DFT results

Crystal	Space group	System	Functional	Remark	Surface formation energy [J m⁻²]
Ba2AgCu(010)	P2_1/m, No. 11	9.3 Å thick film	DFT-PBEsol	-	0.54
Cd3O2Cl2(001)	P2_1/c, No. 14	8.9 Å thick film	DFT (LDA)	-	0.89
Nb2CrRu	P4/mmm	(110) surface, 4.4 Å film	WC	doubtful: it includes the strain energy of another functional's geometry	2.80
MgTi2Pt2(101)	P4/mbm, No. 127	9.6 Å thick film	r2SCAN+SOC	doubtful: it includes the strain energy of another functional's geometry	1.78
Nb5Mo4Cu	P4/mmm	(110) surface, 9.1 Å film	r2SCAN+SOC	doubtful: it includes the strain energy of another functional's geometry	2.58
ScMn2Ga4(101)	I4/mmm, No. 139	11.9 Å thick film	MACE-MPA-0 (machine-learned potential)	-	1.16
In2Al3P4Sb(11-20)	R3m, No. 160	4.1 Å thick film	sX-LDA	doubtful: it includes the strain energy of another functional's geometry	0.66
Hf2Ni2Zn3(001)	C2/m, No. 12	11.6 Å thick film	PET-OMat-S (machine-learned potential)	-	1.47